Calculated properties

PBEsol predicts that Au2AgZn in R-3m has a density of states within about 0.2 eV of the Fermi level of 0.255 states/eV per atom, a mean Fermi velocity of 11.72 10⁵ m/s, a shear modulus (Hill average) of 27.05 GPa, a Young's modulus (Hill average) of 76.26 GPa, an elastic constant C11 of 173.1 GPa and an elastic constant C12 of 121.9 GPa. r2SCAN predicts that the (110) surface of ScPd2Ga in Fm-3m (15.6 Å film) has a work function of 4.02 eV. PBEsol predicts that the (001) facet of nickel copper selenide (Ni4CuSe8) in F-43m, #216 (9.9-Å-thick slab) has a calculated band gap of 0.00 eV. HSE06 predicts that the point defect Ge_Al (site 3 of 5) in InAl5N4P2 in Cm, #8 (substituted fraction x = 1/15) has a density of states within about 0.4 eV of the Fermi level of 0.037 states/eV per atom. r2SCAN predicts that the neutral point defect V_S (site 1 of 3) in magnesium gadolinium aluminum sulfide (MgGd3AlS7) in P63, #173 (24 atoms/cell) has a calculated widest gap near the Fermi level of 1.462 eV and a calculated gap between filled and empty levels of 1.462 eV. PET-OMat-S (machine-learned potential) predicts that YTlGeBr6 in P312, #149 has a lowest optical phonon at the zone centre (negative if imaginary) of 22.46 cm⁻¹. SOGGA predicts that the (001) facet of PtAg8 intermetallic in I4/mmm, #139 (8.0-Å-thick slab) (remark: doubtful) has a density of states within about 0.2 eV of the Fermi level of 0.333 states/eV per atom. HSE06 gives the (010) facet of Mg2Cd3Se2Te3 in Cm, #8 (6.7-Å-thick slab) an electron affinity of 3.37 eV.